First-principles data

* ZrPd15Sn4 in P4/mmm: r2SCAN imaginary part of the interband dielectric function at 0.5 eV 42, imaginary part of the interband dielectric function at 0.75 eV 50, imaginary part of the interband dielectric function at 1 eV 40, imaginary part of the interband dielectric function at 1.25 eV 42, imaginary part of the interband dielectric function at 1.5 eV 47, imaginary part of the interband dielectric function at 2 eV 33
* CaCu8Sn3 in P3m1: r2SCAN intraband plasma frequency 4.41 eV, rms electron group velocity at EF 6.45 ×10⁵ m/s, ρ0 × λ 18.1 ×10⁻¹⁶ Ω m², lowest Drude plasma frequency 4.14 eV, maximum plasma frequency 4.54 eV, resistivity–mean free path product along the best axis 17.1 ×10⁻¹⁶ Ω m²
* BaSrAuBi in F-43m, No. 216: HSE06 calculated band-gap energy 0.70 eV
* K2PtCl6 in I4/m: HSE06 calculated band-gap energy 3.08 eV